DFT results

With DFT-PBEsol, we obtain for Co₂NiPtSi₈ (No. 123) (P = 4 GPa) a lattice constant a of 5.362 Å, a lattice constant c of 5.475 Å, a density of 6.291 g/cm³, a mean distance to the nearest neighbour of 2.311 Å and a mean distance from the Pt site to its 8 nearest neighbours of 2.432 Å.